| Compound | Symmetry | System | Theory | Remark | Result |
|---|---|---|---|---|---|
| ilmenite CdSnO3 | R-3 | carriers: holes | PBEsol, with HSE06's band energies | - | hole mobility along the highest-mobility axis (full matrix elements) 3 cm²/Vs; in-plane hole mobility (ab plane of a tetragonal, trigonal or hexagonal crystal) 1 cm²/Vs; μ_h along c (tetragonal, trigonal or hexagonal) 3 cm²/Vs; hole mobility weighted by the density-of-states effective mass to the power 3/2 130 cm²/Vs; hole momentum relaxation time 3 fs; absolute value of the Seebeck coefficient S at p = 10¹⁸ cm⁻³ (p-type, same model) 800 μV/K |
| Cd3ZnS4 | P-43m | carriers: holes | PBEsol, with HSE06's band energies | - | hole mobility along the highest-mobility axis (full matrix elements) 30 cm²/Vs; hole mobility weighted by the density-of-states effective mass to the power 3/2 69 cm²/Vs; hole momentum relaxation time 18 fs; absolute value of the Seebeck coefficient S at p = 10¹⁸ cm⁻³ (p-type, same model) 540 μV/K; acoustic-phonon share of the inverse hole mobility 1/μ_h (nearest 5%) 10 %; HSE06 valence-band density-of-states mass 1.74 m0 |
| InSbS3 | Pnma | - | PBEsol, with HSE06's band energies | not converged | hole mobility along the highest-mobility axis (full matrix elements) 25 cm²/Vs |
| In3AlP4 | I-42m | carriers: holes | PBEsol, with HSE06's band energies | - | hole mobility along the highest-mobility axis (full matrix elements) 160 cm²/Vs; in-plane hole mobility (ab plane of a tetragonal, trigonal or hexagonal crystal) 160 cm²/Vs; μ_h along c (tetragonal, trigonal or hexagonal) 140 cm²/Vs; hole mobility weighted by the density-of-states effective mass to the power 3/2 96 cm²/Vs; hole momentum relaxation time 56 fs; absolute value of the Seebeck coefficient S at p = 10¹⁸ cm⁻³ (p-type, same model) 440 μV/K |
| ZnTe (zinc telluride) | F-43m | carriers: both | PBEsol, with HSE06's band energies | - | hole mobility along the highest-mobility axis (full matrix elements) 140 cm²/Vs; hole mobility weighted by the density-of-states effective mass to the power 3/2 90 cm²/Vs; hole momentum relaxation time 39 fs; absolute value of the Seebeck coefficient S at p = 10¹⁸ cm⁻³ (p-type, same model) 430 μV/K; acoustic-phonon share of the inverse hole mobility 1/μ_h (nearest 5%) 10 %; HSE06 valence-band density-of-states mass 0.75 m0 |
| Al2Te3 (aluminium telluride) | Cc | carriers: holes | PBEsol, with HSE06's band energies | - | hole mobility along the highest-mobility axis (full matrix elements) 180 cm²/Vs; hole mobility weighted by the density-of-states effective mass to the power 3/2 49 cm²/Vs; hole momentum relaxation time 29 fs; absolute value of the Seebeck coefficient S at p = 10¹⁸ cm⁻³ (p-type, same model) 400 μV/K; acoustic-phonon share of the inverse hole mobility 1/μ_h (nearest 5%) 10 %; HSE06 valence-band density-of-states mass 0.62 m0 |
| SrZn2O3 | Immm | - | PBEsol, with HSE06's band energies | - | hole mobility along the highest-mobility axis (full matrix elements) 31 cm²/Vs; absolute value of the Seebeck coefficient S at p = 10¹⁸ cm⁻³ (p-type, same model) 600 μV/K; HSE06 valence-band density-of-states mass 3.23 m0; electron weighted mobility μ_w (mobility × DOS mass^(3/2)) 22 cm²/Vs; hole mobility weighted by the density-of-states effective mass to the power 3/2 80 cm²/Vs; ambipolar carrier mobility 25.3 cm²/Vs |
| Al5As3Se3 | Cm | carriers: both | PBEsol, with HSE06's band energies | not converged | hole mobility along the highest-mobility axis (full matrix elements) 23 cm²/Vs |
| LuAgTe2 | P3m1 | carriers: holes | PBEsol, with HSE06's band energies | - | hole mobility along the highest-mobility axis (full matrix elements) 210 cm²/Vs; in-plane hole mobility (ab plane of a tetragonal, trigonal or hexagonal crystal) 210 cm²/Vs; μ_h along c (tetragonal, trigonal or hexagonal) 120 cm²/Vs; hole mobility weighted by the density-of-states effective mass to the power 3/2 29 cm²/Vs; hole momentum relaxation time 29 fs; absolute value of the Seebeck coefficient S at p = 10¹⁸ cm⁻³ (p-type, same model) 320 μV/K |
| ReAlGe | P4/nmm | carriers: holes | PBEsol, with HSE06's band energies | - | hole mobility along the highest-mobility axis (full matrix elements) 440 cm²/Vs; in-plane hole mobility (ab plane of a tetragonal, trigonal or hexagonal crystal) 440 cm²/Vs; μ_h along c (tetragonal, trigonal or hexagonal) 27 cm²/Vs; hole mobility weighted by the density-of-states effective mass to the power 3/2 130 cm²/Vs; hole momentum relaxation time 61 fs; absolute value of the Seebeck coefficient S at p = 10¹⁸ cm⁻³ (p-type, same model) 380 μV/K |